Computed values

Calculations on Ge(110) terminated with 1 ML H (one per top Ge atom) and carrying an extra 8.8 H/nm² (surface unit cell of 1.36 nm²) with r2SCAN+rVV10 (remark: a rebuilt layer, which a real surface needn't reach) yield an average Bader charge before modification on lifted surface Ge bonded to 1 added H of 0.31 e and a ⟨q_Bader⟩ after modification, lifted surface Ge bonded to 1 added H of 0.98 e.
Calculations on S-substituted bixbyite Y₂O₃(111) (9.3 O per nm² replaced by S, starting from the bare surface) (surface unit cell of 1.94 nm²) with r2SCAN+rVV10 (remark: a rebuilt layer, which a real surface needn't reach) yield a q_Y from Bader analysis before modification, averaged over surface Y that will bond to 1 added S of 2.20 e, an average Bader charge on surface Y atoms with 1 added S, after surface modification of 2.17 e, a mean interatomic distance, prior to modification, along the Y–O back bonds that stay intact, for surface Y binding 1 added S of 2.272 angstrom and an avg. Y-O back bond length, modified surface, intact bonds, surface Y with 1 added S of 2.286 angstrom.
With r2SCAN+rVV10, we obtain for initially pristine α-MoO₃(010) with HCl adsorbed at 3.1 nm⁻² (surface unit cell of 1.29 nm²) (remark: a rebuilt layer, which a real surface needn't reach; the slab may be too thin) an average Bader charge before modification on lifted surface Mo bonded to 3 added Cl of 2.80 e, a ⟨q_Bader⟩ after modification, lifted surface Mo bonded to 3 added Cl of 2.50 e, a ⟨d(Mo–O)⟩ before modification (unbroken back bonds, lifted surface Mo bound to 3 added Cl) of 1.750 angstrom and a final mean length of the Mo–O back bonds that survive modification, for surface Mo lifted and bonded to 3 added Cl of 2.184 angstrom.
Calculations on partially Br-exchanged GaN(101̄0) (2.0 OH per nm² replaced by Br), originally with one OH on each top Ga and one H on each top N (surface unit cell of 0.99 nm²) with r2SCAN+rVV10 yield a q_Ga from Bader analysis before modification, averaged over surface Ga that will bond to 1 added Br of 1.75 e, an average Bader charge on surface Ga atoms with 1 added Br, after surface modification of 1.62 e, a mean interatomic distance, prior to modification, along the Ga–N back bonds that stay intact, for surface Ga binding 1 added Br of 1.946 angstrom and an avg. Ga-N back bond length, modified surface, intact bonds, surface Ga with 1 added Br of 1.936 angstrom.
Calculations on initially bare InP(110), after adsorbing 12.2 Br per nm² (1.47 nm² cell) with r2SCAN+rVV10 (remark: a rebuilt layer, which a real surface needn't reach) yield a q_In from Bader analysis before modification, averaged over surface In that will bond to 1 added Br of 0.94 e, an average Bader charge on surface In atoms with 1 added Br, after surface modification of 1.07 e, a mean interatomic distance, prior to modification, along the In–P back bonds that stay intact, for surface In binding 1 added Br of 2.565 angstrom and an avg. In-P back bond length, modified surface, intact bonds, surface In with 1 added Br of 2.601 angstrom.
With r2SCAN+rVV10, we obtain for hydroxylated MgO(111), with 13.1 bridging OH per nm², after adsorbing 4.4 HCl per nm² (0.92 nm² cell) (remark: a rebuilt layer, which a real surface needn't reach) an average Bader charge before modification on lifted surface O bonded to 1 added H of -1.43 e and a ⟨q_Bader⟩ after modification, lifted surface O bonded to 1 added H of -1.22 e.
With r2SCAN+rVV10, we obtain for initially bare GaAs(110), after adsorbing 17.7 O per nm² (1.35 nm² cell) (remark: a rebuilt layer, which a real surface needn't reach) an average Bader charge before modification on lifted surface As bonded to 3 added O of -0.63 e and a ⟨q_Bader⟩ after modification, lifted surface As bonded to 3 added O of 1.81 e.
With r2SCAN+rVV10, we obtain for reconstructed amorphous Si₃N₄ containing F and NH, after uptake of 5.2 HF per nm² (surface unit cell of 1.16 nm²) (remark: a rebuilt layer, which a real surface needn't reach; one patch of a glass that a learned potential made) a q_Si from Bader analysis before modification, averaged over surface Si that will bond to 1 added F of 3.21 e, an average Bader charge on surface Si atoms with 1 added F, after surface modification of 3.26 e, a mean interatomic distance, prior to modification, along the Si–N back bonds that stay intact, for surface Si binding 1 added F of 1.740 angstrom and an avg. Si-N back bond length, modified surface, intact bonds, surface Si with 1 added F of 1.753 angstrom.
With r2SCAN+rVV10, we obtain for the TiO₂-terminated (001) face of tetragonal SrTiO₃, bare to begin with, after each of 2.5 O per nm² is replaced by 2 Br (surface unit cell of 1.21 nm²) (remark: a rebuilt layer, which a real surface needn't reach) a q_Sr from Bader analysis before modification, averaged over surface Sr that will bond to 1 added Br of 1.62 e, an average Bader charge on surface Sr atoms with 1 added Br, after surface modification of 1.63 e, a mean interatomic distance, prior to modification, along the Sr–O back bonds that stay intact, for surface Sr binding 1 added Br of 2.689 angstrom and an avg. Sr-O back bond length, modified surface, intact bonds, surface Sr with 1 added Br of 2.802 angstrom.
Calculations on rutile GeO₂(110) fluorinated to 5.6 terminal and 5.6 bridging F/nm² and then modified by replacing 1.9 O/nm² at 2 F per O removed (surface unit cell of 1.07 nm²) with r2SCAN+rVV10 (remark: a rebuilt layer, which a real surface needn't reach; sensitive to the slab's thickness) yield a q_Ge from Bader analysis before modification, averaged over surface Ge that will bond to 1 added F of 2.64 e, an average Bader charge on surface Ge atoms with 1 added F, after surface modification of 2.66 e, a mean interatomic distance prior to modification along the retained back-bonds to F and O neighbours, for surface Ge later bound to 1 newly introduced F of 1.890 angstrom and an average length of intact back bonds to F and O after modification, for surface Ge bonded to 1 added F of 1.875 angstrom.